Computed values

Pd5Te (C2/m), (110) surface, 9.2 Å film by r²SCAN => E$_{surf}$ 1.09 J/m2
Ga$_{7}$AlTeSe$_{7}$ (P3m1), V$_\text{Se}^{×}$ center (site 6 of 7), relative to the pure elements, supercell of 48 atoms by DFT-LDA (remark: doubtful: it includes the strain energy of another functional's geometry) => E$_{form}$ 2.99 eV